Calculated properties

Crystal	Symmetry	System	Theory	Remark	γ_surf [J/m²]
Ta2W2C3Si	C2/m	(010) surface, 7.7 Å film	r2SCAN	doubtful: it includes the strain energy of another functional's geometry	2.31
scandium titanium tin nitride Sc₂Ti₂Sn₂N	I4/mmm, #139	(001) facet, 7.4 Å film	PBEsol	-	0.77
Cr-Rh compound CrRh₃	P-6m2, #187	(11-20) facet, 4.0 Å film	MACE-MPA-0 (machine-learned potential)	-	2.38
In-Sn compound InSn	P-6m2, #187	(11-20) facet, 9.7 Å film	r2SCAN	doubtful: it includes the strain energy of another functional's geometry	0.38
WB2	R-3m	(11-20) surface, 9.0 Å film	PBEsol	-	3.30
Nb-Mo-Cr compound Nb₆MoCr	I4/mmm, #139	(100) facet, 4.5 Å film	optPBE-vdW	doubtful: it includes the strain energy of another functional's geometry	2.36
HfTi₄C₂N₃ (001) surface	C2/m, #12	4.8 Å film	PBEsol	-	2.79
MgCdSTe (11-20) surface	R3m, #160	10.8 Å film	AM05	doubtful: it includes the strain energy of another functional's geometry	0.30
Y-Ni-Ga-Al compound YNi₄Ga₂Al	R-3m, #166	(11-20) facet, 10.0 Å film	HSE06	doubtful: it includes the strain energy of another functional's geometry	1.60
B19′ NiTi (001) surface	-	13.9 Å film	PBEsol	-	1.95
Ba-Ag compound Ba₂Ag	I4/mmm, #139	(101) facet, 11.7 Å film	r2SCAN	-	0.54
orthorhombic sodium tetrafluoroborate (100) surface	-	10.2 Å film	MACE-MPA-0 (machine-learned potential)	-	0.16
Co-Pt compound Co₂Pt	Pnma, #62	(100) facet, 10.3 Å film	PBEsol	-	2.60
Pt-Ag compound PtAg₂	P-3m1, #164	(10-11) facet, 11.4 Å film	PET-MAD-S 1.6 (machine-learned potential)	-	1.43
MgZr2Ti	P4/mmm	(110) surface, 4.3 Å film	HISS	doubtful: it includes the strain energy of another functional's geometry	1.52
Pt-Ni-Cu compound Pt₂NiCu₃	C2/m, #12	(100) facet, 11.7 Å film	EAM (force field)	-	2.53
WRh	P4/mmm	(110) surface, 11.6 Å film	PBEsol	-	3.43
Hf-Zr-Au-Ag compound HfZrAuAg	P4mm, #99	(110) facet, 7.3 Å film	r²SCAN+SOC	-	1.66
Hf-Mo-Fe compound Hf₅MoFe₄	P4/mmm, #123	(110) facet, 6.6 Å film	PET-OMat-S (machine-learned potential)	-	2.11
BeAg2I4	I-42m	(101) surface, 11.2 Å film	SCAN+rVV10	doubtful: it includes the strain energy of another functional's geometry	0.16
Mg-Ir-Zn compound MgIrZn₂	I-4m2, #119	(100) facet, 3.8 Å film	PET-MAD-S 1.6 (machine-learned potential)	-	1.03
PdAg4Sn	C2/m	(010) surface, 8.5 Å film	optB88-vdW	doubtful: it includes the strain energy of another functional's geometry	0.89
V-W-Cr compound V₅W₂Cr	I4/mmm, #139	(100) facet, 8.5 Å film	PBEsol	-	3.00
ordered Cd₀.₅Zn₀.₅O (010) surface	Cmc2₁, #36	12.6 Å film	HSE12	doubtful: it includes the strain energy of another functional's geometry	1.10